Calculated properties

| compound | case | theory | remark | energy of the final state relative to the neutral dangling bond alone, H2 in the gas and an electron at the conduction edge of Ge [eV] |
|---|---|---|---|---|
| a Ge dangling bond (backed by three Ge) near the interface of Al2O3 on Ge(001) | 0.6 Å into the Ge from interface 2, the lower (001) face of Ge against Al2O3, total charge -1, reaction: Ge-H + H in a bond of the channel → bare Ge + H2 | HSE06 | one path at one site in one model; the bonds that change differ from those named; the products have a lower arrangement; not checked against measurements | -0.05 |